Calculated properties

1. RbTa(PO4)2 in C2/m: DFT-r2SCAN electron effective mass along b 0.68 m₀, effective electron mass in the a direction 2.8 m₀, me* (⊥ ab) 20 m₀
2. C15H12O2 in P2_1: r2SCAN+rVV10 me* at 7° from a 2.4 m₀, electron effective mass along b 2.4 m₀, me* at 7° from the ab-plane normal 4.7 m₀
3. PrHo3S6 in P21/m: DFT-r2SCAN electron effective mass along b 0.41 m₀, me* at 14° from the ab-plane normal 0.90 m₀, me* at 14° from a 1.4 m₀
4. CBTSe in Ama2: r2SCAN+rVV10 effective electron mass in the c direction 0.14 m₀, effective electron mass in the a direction 0.23 m₀, electron effective mass along b 0.33 m₀